adlayer of EtCp on Si-terminated CoSi2(111), 1.49 nm² cell by rev-vdW-DF2 (remark: not checked against measurements; lies above a mixture of thinner and denser layers in rev-vdW-DF2) -> E_form per adsorbate (mean, 3.4 nm⁻², reference states CH4(g), H2(g)) 6.67 eV
neutral Y atom interacting with a neutral Pd atom in vacuum, lowest electronic state found, classical scattering by the repulsive part of the potential, Y striking Pd at rest, by laboratory energy by scalar-relativistic r²SCAN (remark: not checked against measurements) -> S_n(E = 184 eV) 417 eV Å², S_n(E = 551 eV) 827 eV Å², S_n(E = 1835 eV) 1600 eV Å², S_n(E = 5506 eV) 2530 eV Å²
HfO2 (space group P21/c), baddeleyite structure, axes a < b < c, β = 100°, in uniaxial strain normal to (010), lateral lattice held by PBEsol -> true stress σ at a tensile strain of 1.2% 5.01 GPa, true stress σ at a tensile strain of 3% 11.9 GPa, true stress σ at a tensile strain of 6% 20.9 GPa, true stress σ at a tensile strain of 7.5% 23.5 GPa, true stress σ at a tensile strain of 8.2% 24.2 GPa, true stress σ at a tensile strain of 9% 24.1 GPa
single Ni adatom on a free-standing pristine 1H-MoS2 monolayer, where it lands, in a periodic sheet of 81 atoms by r²SCAN+rVV10 -> energy of the highest occupied state referenced to the atom-side vacuum level -5.76 eV, absolute LUMO level on the vacuum scale, atom side -4.23 eV
the gas-phase dissociation CoI(CO)⁻ → CoI⁻ + CO by ωB97M-V//ωB97X-D3(BJ) (remark: not checked against measurements; unsure, as CCSD(T) disagrees; spin-contaminated; a ground state's spin is unsure) -> ΔE of dissociation at 0 K 1.82 eV
ZrO2:Ba (Pca2₁, 3.12% cation-site substitution, 1.56% of O sites vacant for charge balance), (001) film at +2% biaxial strain, one quasi-random Zr31BaO63 cell by r2SCAN (remark: not checked against measurements) -> theoretical band gap (counting any defect levels) 4.12 eV
gas-phase reaction ZnMe(Me-amd) → ZnMe + Me-amd, Me-amd: N,N'-dimethylacetamidinato by PBE0-D3(BJ) -> shortest Zn-N bond length to the leaving ligand in the reactant 2.023 Å, d_max(Zn-N) to the leaving ligand in the reactant 2.033 Å, total WMBO to the leaving ligand 0.45, q_Bader(LG), reactant (LG = leaving group) -0.60 e, bond snapping energy (electronic, unrelaxed fragments) 380 kJ mol⁻¹
HfO2/SiO2 (both amorphous) between (001)-oriented TiN electrodes with O added at an areal density of 1.7 nm⁻², model's 2 O atoms bonded to two Hf and one Si in the amorphous SiO2 in a stack by PBEsol on r²SCAN geometries (remark: atoms' shifts narrowly missed their lab check; one small model of the interface; the shift's zero is unsure by a few tenths of an eV; includes this model's interface dipole) -> mean O 1s binding energy shift in the initial-state approximation, relative to the average binding energy in amorphous HfO2 at 3–5.5 Å from the metal 1.20 eV, minimum initial-state contribution to the O 1s binding-energy shift, measured from the mean line 3 to 5.5 Å into the amorphous HfO2 from the metal 1.08 eV, maximum initial-state O 1s core-level shift relative to the mean line in amorphous HfO2 3 to 5.5 Å from the metal 1.32 eV
tetragonal zirconia (ZrO2) (space group P4_2/nmc, #137), interstitial Mo atom by r²SCAN with HSE06 band edges (remark: a lower state may be missing; an unsure finite-size correction; such peaks were too low in GaN) -> E_em (radiative e⁻ capture, initial charge +3) 2.31 eV
gas-phase protolysis Ir(acac)(CO)2 + H2O2 → Ir(OOH)(CO)2 + Hacac, Hacac: acetylacetone (enol), acac: acetylacetonate by PBE0-D3(BJ)//ωB97X-D3(BJ) (remark: the same calculation in ωB97M-V missed its lab check on activation energies; the saddle lies below the separated products; part of the path wasn't followed, so the barrier may be higher) -> activation enthalpy ΔH‡ at 298 K for the singlet pathway from isolated reactants 34.5 kJ mol⁻¹
gas-phase dissociative electron attachment e⁻ + TiCl(OMe)2 → TiCl(OMe) + OCH3⁻ by B2GP-PLYP-D3(BJ)//ωB97X-D3(BJ) (remark: not checked against measurements) -> minimum energy thermochemically required for the reaction at 0 K 3.15 eV
CH3O adsorbed on Ru(0001) by r²SCAN+rVV10//rev-vdW-DF2 (remark: the same calculation in rev-vdW-DF2 missed its lab check) -> formation energy w.r.t. CH4(g) + H2O(g) + H2(g) 0.32 eV
amorphous InGaZnO4 of low density (4.75 g/cm³), O atom (bonded to 2 In and 1 Zn at 1.94 to 2.11 Å), defect-free, quenched sample 3 by r2SCAN (remark: such values missed their lab check; a learned potential made the glass; the sign means little, as η is near 1) -> nuclear quadrupole coupling constant C_Q of ¹⁷O 5.12 MHz, asymmetry η_Q of the quadrupole coupling tensor 1
Pbcn-phase HfO2 with Y and Ta substituting 6.25% and 6.25% of the cations, respectively, stress-free, one quasi-random Hf28Y2Ta2O64 cell by r²SCAN+rVV10 -> effective coordination of O atoms 2.9, d_mean(O), bond length 2.078 Å
gaseous IrCp(NCMe), name: (acetonitrile)(cyclopentadienyl)iridium by binary-encounter-Bethe (BEB) theory on Hartree-Fock orbitals with an ωB97M-V threshold (remark: not checked against measurements; Hartree-Fock's electronic state may differ from DFT's) -> maximum total EI cross section 25.4 Å², electron impact energy at maximum σ_ion 70 eV
BN (space group F-43m), La on B's site, neutral, 1e20 defects/cm³ by r²SCAN + T-matrix and Boltzmann transport (remark: this method missed its lab check) -> average phonon-defect scattering rate at 3 THz 10 ns⁻¹, average phonon-defect scattering rate at 4 THz 260 ns⁻¹, average phonon-defect scattering rate at 6 THz 140 ns⁻¹, average phonon-defect scattering rate at 8 THz 74 ns⁻¹, average phonon-defect scattering rate at 12 THz 100 ns⁻¹, average phonon-defect scattering rate at 16 THz 140 ns⁻¹